When VTaC in P3m1 is calculated with PET-OMat-S (machine-learned potential), the lowest optical phonon frequency at Γ (imaginary shown as negative) is 30.40 cm-1.

When ZnCdTe2 in P-4m2 is calculated with AM05, the lowest optical phonon frequency at Γ (imaginary shown as negative) is 49.07 cm-1.